[r2SCAN+rVV10] amorphous Si57C43 at 2.589 g/cm³ (remark: a learned potential made the glass): Cahill-Pohl minimum thermal conductivity at 300 K = 1.5 W/m·K, glass-limit thermal conductivity from Cahill's formula for T ≫ ΘD = 2.1 W/m·K, longitudinal sound speed cL = 9.33 km s⁻¹, transverse sound speed cT = 5.97 km s⁻¹
[r2SCAN+rVV10] amorphous Zr64Y36 oxynitride with 20% N (remark: a learned potential made the glass): Cahill-Pohl minimum thermal conductivity at 300 K = 1.0 W/m·K, glass-limit thermal conductivity from Cahill's formula for T ≫ ΘD = 1.2 W/m·K, longitudinal sound speed cL = 5.97 km s⁻¹, transverse sound speed cT = 3.10 km s⁻¹